C₁₀H₂₀Cl₂CuN₄O₁₀ in P1̄, #2 by r²SCAN+rVV10 shifted to the HSE06 gap => direct absorption onset at α = 1 μm⁻¹ 3.95 eV, calculated absorption onset relative to the band gap 0.26 eV, direct absorption onset at α = 10 μm⁻¹ 5.51 eV, direct-transition absorption coefficient α(589 nm) 0.00 per μm, ideal solar cell efficiency η (thickness L = 0.5 μm, direct absorption) 0.2 %
FrBi₄F₁₃ in I4̄, #82 by r²SCAN shifted to the HSE06 gap + spin-orbit coupling => direct absorption onset at α = 1 μm⁻¹ 5.85 eV, calculated absorption onset relative to the band gap 0.18 eV, direct absorption onset at α = 10 μm⁻¹ 5.96 eV, direct-transition absorption coefficient α(589 nm) 0.00 per μm, ideal solar cell efficiency η (thickness L = 0.5 μm, direct absorption) 0.0 %
ErSI in Pmmn, #59 by r²SCAN+rVV10 shifted to the HSE06 gap (remark: 4f levels left out) => direct absorption onset at α = 1 μm⁻¹ 3.81 eV, calculated absorption onset relative to the band gap 0.35 eV, direct absorption onset at α = 10 μm⁻¹ 4.01 eV, direct-transition absorption coefficient α(589 nm) 0.00 per μm, ideal solar cell efficiency η (thickness L = 0.5 μm, direct absorption) 0.3 %
Li₄TbY₃S₈ in R3̄m, #166 by r²SCAN shifted to the HSE06 gap (remark: 4f levels left out) => direct absorption onset at α = 1 μm⁻¹ 3.86 eV, calculated absorption onset relative to the band gap 0.98 eV, direct absorption onset at α = 10 μm⁻¹ 3.92 eV, direct-transition absorption coefficient α(589 nm) 0.00 per μm, ideal solar cell efficiency η (thickness L = 0.5 μm, direct absorption) 0.2 %
NaTlUCl₆ in P3̄1c, #163 by r²SCAN+U shifted to the HSE06 gap => direct absorption onset at α = 1 μm⁻¹ 3.28 eV, calculated absorption onset relative to the band gap 0.06 eV, direct absorption onset at α = 10 μm⁻¹ 5.44 eV, direct-transition absorption coefficient α(589 nm) 0.00 per μm, ideal solar cell efficiency η (thickness L = 0.5 μm, direct absorption) 0.7 %
NaLi₂YCl₆ in R3, #146 by r²SCAN shifted to the HSE06 gap => direct absorption onset at α = 1 μm⁻¹ 6.69 eV, calculated absorption onset relative to the band gap 0.08 eV, direct absorption onset at α = 10 μm⁻¹ 6.80 eV, direct-transition absorption coefficient α(589 nm) 0.00 per μm, ideal solar cell efficiency η (thickness L = 0.5 μm, direct absorption) 0.0 %
NiNpCl₆ in P3̄1m, #162 by r²SCAN+U+rVV10 shifted to the HSE06 gap => direct absorption onset at α = 1 μm⁻¹ 3.72 eV, calculated absorption onset relative to the band gap 0.33 eV, direct absorption onset at α = 10 μm⁻¹ 4.45 eV, direct-transition absorption coefficient α(589 nm) 0.00 per μm, ideal solar cell efficiency η (thickness L = 0.5 μm, direct absorption) 0.4 %
KLi6RuO6 in R-3m by r²SCAN shifted to the HSE06 gap => direct absorption onset at α = 1 μm⁻¹ 3.30 eV, calculated absorption onset relative to the band gap 0.04 eV, direct absorption onset at α = 10 μm⁻¹ 3.33 eV, direct-transition absorption coefficient α(589 nm) 0.00 per μm, ideal solar cell efficiency η (thickness L = 0.5 μm, direct absorption) 1.3 %
Al₂TeO₆ in Pnnm, #58 by r²SCAN shifted to the HSE06 gap => direct absorption onset at α = 1 μm⁻¹ 5.52 eV, calculated absorption onset relative to the band gap 0.50 eV, direct absorption onset at α = 10 μm⁻¹ 6.14 eV, direct-transition absorption coefficient α(589 nm) 0.00 per μm, ideal solar cell efficiency η (thickness L = 0.5 μm, direct absorption) 0.0 %
BiTeO₄F in C2/m, #12 by r²SCAN shifted to the HSE06 gap => direct absorption onset at α = 1 μm⁻¹ 3.64 eV, calculated absorption onset relative to the band gap 0.02 eV, direct absorption onset at α = 10 μm⁻¹ 3.96 eV, direct-transition absorption coefficient α(589 nm) 0.00 per μm, ideal solar cell efficiency η (thickness L = 0.5 μm, direct absorption) 0.7 %
SrAl₂Se₄ in Cccm, #66 by r²SCAN+rVV10 shifted to the HSE06 gap => direct absorption onset at α = 1 μm⁻¹ 4.25 eV, calculated absorption onset relative to the band gap 0.15 eV, direct absorption onset at α = 10 μm⁻¹ 4.80 eV, direct-transition absorption coefficient α(589 nm) 0.00 per μm, ideal solar cell efficiency η (thickness L = 0.5 μm, direct absorption) 0.0 %
Sr₄ZrTi₃O₁₂ in Pmmm, #47 by r²SCAN shifted to the HSE06 gap => direct absorption onset at α = 1 μm⁻¹ 3.96 eV, calculated absorption onset relative to the band gap 0.41 eV, direct absorption onset at α = 10 μm⁻¹ 4.27 eV, direct-transition absorption coefficient α(589 nm) 0.00 per μm, ideal solar cell efficiency η (thickness L = 0.5 μm, direct absorption) 0.0 %
Li2C6H4O8S2·2H2O in P-1 by r²SCAN+rVV10 shifted to the HSE06 gap => direct absorption onset at α = 1 μm⁻¹ 4.18 eV, calculated absorption onset relative to the band gap 0.00 eV, direct absorption onset at α = 10 μm⁻¹ 4.21 eV, direct-transition absorption coefficient α(589 nm) 0.00 per μm, ideal solar cell efficiency η (thickness L = 0.5 μm, direct absorption) 0.0 %
Gd₂Zr₂O₇ in P2₁/c, #14 by r²SCAN shifted to the HSE06 gap => direct absorption onset at α = 1 μm⁻¹ 5.56 eV, calculated absorption onset relative to the band gap 0.08 eV, direct absorption onset at α = 10 μm⁻¹ 5.95 eV, direct-transition absorption coefficient α(589 nm) 0.00 per μm, ideal solar cell efficiency η (thickness L = 0.5 μm, direct absorption) 0.0 %
(NH₄)₂Mn(SO₄)F₃ in P2₁/c, #14 by r²SCAN+U+rVV10 shifted to the HSE06 gap => direct absorption onset at α = 1 μm⁻¹ 4.85 eV, calculated absorption onset relative to the band gap 1.00 eV, direct absorption onset at α = 10 μm⁻¹ 5.00 eV, direct-transition absorption coefficient α(589 nm) 0.00 per μm, ideal solar cell efficiency η (thickness L = 0.5 μm, direct absorption) 0.0 %
La₂SiO₅ in P2₁/c, #14 by r²SCAN shifted to the HSE06 gap => direct absorption onset at α = 1 μm⁻¹ 6.27 eV, calculated absorption onset relative to the band gap 0.18 eV, direct absorption onset at α = 10 μm⁻¹ 6.71 eV, direct-transition absorption coefficient α(589 nm) 0.00 per μm, ideal solar cell efficiency η (thickness L = 0.5 μm, direct absorption) 0.0 %